Calculated properties

Sr23HgSi8O40 (Pmm2) | r²SCAN | ΔHf -3.14 eV/atom
Al₃Ga₂Rh₄ (I4/mmm, No. 139) | r²SCAN | density ρ 8.57 g/cm³ | energy above the convex hull of competing phases 79 meV per atom | cohesive energy Ec 5.14 eV/atom | D(EF) 0.35 per eV per atom